First-principles data

With DD-PBE0 on HSE06 geometries, we obtain for N<sub>O</sub>-Li<sub>i</sub> in zincite (ZnO) (charge +1, spin 1/2, about Cs symmetry, nucleus: O with 4 Zn at 1.94 to 2.01 Å, 3.24 Å from the atom with the most spin, mean of 2 alike) an isotropic ¹⁷O hyperfine constant A<sub>iso</sub> of -5.05 MHz, a uniaxial hyperfine constant b of the oxygen-17 nucleus (A∥ = a + 2b) of -5.88 MHz, an e²qQ/h for ¹⁷O of -0.69 MHz and a net unpaired spin inside the atomic Voronoi polyhedron of 0.032 electrons.
Calculations on the point defect Rh<sub>Al</sub> in α-Al<sub>2</sub>O<sub>3</sub> (R-3c, No. 167) (charge +1, spin 1/2, about C1 symmetry, nucleus: O with 3 Al at 1.89 to 2.05 Å and 1 Rh at 1.97 Å, 1.97 Å from the atom with the most spin) with r²SCAN on HSE06 geometries (remark: in a test radical the isotropic part was over 25% off the all-electron value) yield an isotropic ¹⁷O hyperfine constant A<sub>iso</sub> of -4.02 MHz and a uniaxial hyperfine constant b of the oxygen-17 nucleus (A∥ = a + 2b) of -6.09 MHz.
Calculations on Sc<sub>Mg</sub>-Sc<sub>Mg</sub> in rock-salt MgO (charge 0, spin 1, about D2h symmetry, nucleus: O with 5 Mg at 2.07 to 2.12 Å and 1 Sc at 2.25 Å, 2.25 Å from the atom with the most spin, mean of 4 alike) with r²SCAN on HSE06 geometries (remark: in a test radical the isotropic part was over 25% off the all-electron value) yield an isotropic ¹⁷O hyperfine constant A<sub>iso</sub> of -0.96 MHz and a uniaxial hyperfine constant b of the oxygen-17 nucleus (A∥ = a + 2b) of -0.54 MHz.
Calculations on Li<sub>Ga</sub>-Si<sub>Ga</sub> in beta-Ga<sub>2</sub>O<sub>3</sub> (charge +1, spin 1, on the Ga site with 4 O at a mean 1.84 Å and the Ga site with 4 O at a mean 1.84 Å, about C1 symmetry, nucleus: O with 3 Ga at 1.85 to 2.00 Å, 4.93 Å from the atom with the most spin) with HSE06 yield an isotropic ¹⁷O hyperfine constant A<sub>iso</sub> of -16.1 MHz, a uniaxial hyperfine constant b of the oxygen-17 nucleus (A∥ = a + 2b) of -11.2 MHz, an e²qQ/h for ¹⁷O of 3.50 MHz, a nuclear quadrupole coupling asymmetry η of 0.02, a net unpaired spin inside the atomic Voronoi polyhedron of 0.127 electrons and an atomic s spin population ρ<sub>s</sub> (PAW sphere) of 0.005 electrons.
With r²SCAN on HSE06 geometries, we obtain for Y<sub>Hf</sub>-Vac<sub>O</sub> in HfO<sub>2</sub> (Pca2<sub>1</sub>, No. 29) (charge +2, spin 1/2, on the O site with 3 Hf at a mean 2.10 Å, about C1 symmetry, nucleus: O with 2 Hf at 2.11 to 2.13 Å, 1 O at 2.30 Å and 1 Y at 2.34 Å, with the most spin) (remark: the electron may be partly the host's own; in a test radical the isotropic part was over 25% off the all-electron value) an isotropic ¹⁷O hyperfine constant A<sub>iso</sub> of -80.1 MHz and a uniaxial hyperfine constant b of the oxygen-17 nucleus (A∥ = a + 2b) of -82.5 MHz.
With DD-PBE0 on HSE06 geometries, we obtain for F<sub>O</sub>-Vac<sub>O</sub> in cubic Y<sub>2</sub>O<sub>3</sub> (charge 0, spin 1/2, about C1 symmetry, nucleus: O with 4 Y at 2.22 to 2.32 Å, 4.41 Å from the atom with the most spin) an isotropic ¹⁷O hyperfine constant A<sub>iso</sub> of -10.5 MHz, a uniaxial hyperfine constant b of the oxygen-17 nucleus (A∥ = a + 2b) of -1.87 MHz, an e²qQ/h for ¹⁷O of -0.81 MHz and a net unpaired spin inside the atomic Voronoi polyhedron of 0.034 electrons.
With PBEsol on HSE06 geometries, we obtain for Zn on Ge's site in rutile GeO2 (P42/mnm) (charge +1, spin 3/2, about C2h symmetry, nucleus: O with 3 Ge at 1.87 to 1.92 Å, 2.54 Å from the atom with the most spin, mean of 4 alike) (remark: another electronic state than HSE06's; not a gapped ground state in this method) an isotropic ¹⁷O hyperfine constant A<sub>iso</sub> of -1.23 MHz, a uniaxial hyperfine constant b of the oxygen-17 nucleus (A∥ = a + 2b) of -3.52 MHz, an e²qQ/h for ¹⁷O of 6.70 MHz and a net unpaired spin inside the atomic Voronoi polyhedron of 0.062 electrons.
With HSE06, we obtain for Si<sub>Hf</sub>-Si<sub>Hf</sub> in HfZrO<sub>4</sub> (Pc, No. 7) (polar orthorhombic phase, Hf and Zr in alternate (001) planes, charge -1, spin 1/2, about C1 symmetry, nucleus: O with 2 Zr at 2.09 to 2.31 Å and 2 Hf at 2.18 to 2.27 Å, 3.91 Å from the atom with the most spin) (remark: this charge is never the stable one) an isotropic ¹⁷O hyperfine constant A<sub>iso</sub> of -4.55 MHz, a uniaxial hyperfine constant b of the oxygen-17 nucleus (A∥ = a + 2b) of -1.25 MHz, an e²qQ/h for ¹⁷O of -1.15 MHz, a nuclear quadrupole coupling asymmetry η of 0.84, a net unpaired spin inside the atomic Voronoi polyhedron of 0.018 electrons and an atomic s spin population ρ<sub>s</sub> (PAW sphere) of 0.001 electrons.
Calculations on the point defect Ni<sub>Sn</sub> in rutile SnO<sub>2</sub> (P4<sub>2</sub>/mnm, No. 136) (charge -1, spin 3/2, about D2h symmetry, nucleus: O with 1 Ni at 2.01 Å and 2 Sn at 2.05 Å, 2.01 Å from the atom with the most spin, mean of 2 alike) with PBEsol on HSE06 geometries (remark: the ground state is unsure) yield an isotropic ¹⁷O hyperfine constant A<sub>iso</sub> of -26.4 MHz, a uniaxial hyperfine constant b of the oxygen-17 nucleus (A∥ = a + 2b) of -2.99 MHz, an e²qQ/h for ¹⁷O of 5.57 MHz and a net unpaired spin inside the atomic Voronoi polyhedron of 0.163 electrons.
With DD-PBE0 on HSE06 geometries, we obtain for As on Si's site next to Ga on Si's site in α-quartz SiO2 (P3221) (charge +1, spin 1/2, about C1 symmetry, nucleus: O with 2 Si at 1.59 to 1.63 Å, 2.55 Å from the atom with the most spin) (remark: HSE06, which gave the structure, may spread the hole too far) an isotropic ¹⁷O hyperfine constant A<sub>iso</sub> of -10.9 MHz, a uniaxial hyperfine constant b of the oxygen-17 nucleus (A∥ = a + 2b) of -6.97 MHz, an e²qQ/h for ¹⁷O of -5.27 MHz and a net unpaired spin inside the atomic Voronoi polyhedron of 0.034 electrons.
Calculations on Al<sub>Zr</sub>-Sc<sub>Zr</sub> in m-ZrO<sub>2</sub> (charge -1, spin 1/2, about C1 symmetry, nucleus: O with 1 Al at 2.05 Å, 1 Zr at 2.31 Å and 1 Sc at 2.37 Å, with the most spin) with r²SCAN on HSE06 geometries (remark: this charge is never the stable one; in a test radical the isotropic part was over 25% off the all-electron value) yield an isotropic ¹⁷O hyperfine constant A<sub>iso</sub> of -98.8 MHz and a uniaxial hyperfine constant b of the oxygen-17 nucleus (A∥ = a + 2b) of -123 MHz.
With DD-PBE0 on HSE06 geometries, we obtain for B<sub>Si</sub>-F<sub>O</sub> in HfSiO<sub>4</sub> (I4<sub>1</sub>/amd, No. 141) (charge +1, spin 1/2, about Cs symmetry, nucleus: O with 1 Si at 1.63 Å and 2 Hf at 2.09 to 2.34 Å, 2.85 Å from the atom with the most spin, mean of 2 alike) an isotropic ¹⁷O hyperfine constant A<sub>iso</sub> of -3.41 MHz, a uniaxial hyperfine constant b of the oxygen-17 nucleus (A∥ = a + 2b) of -3.46 MHz and a net unpaired spin inside the atomic Voronoi polyhedron of 0.017 electrons.
With r²SCAN on HSE06 geometries, we obtain for Mg on Ti's site next to a vacancy of O in rutile TiO2 (P42/mnm) (charge -1, spin 1/2, about C1 symmetry, nucleus: O with 3 Ti at 1.88 to 2.04 Å, 2.04 Å from the atom with the most spin, mean of 2 alike) (remark: in a test radical the isotropic part was over 25% off the all-electron value) an isotropic ¹⁷O hyperfine constant A<sub>iso</sub> of 3.12 MHz and a uniaxial hyperfine constant b of the oxygen-17 nucleus (A∥ = a + 2b) of -1.72 MHz.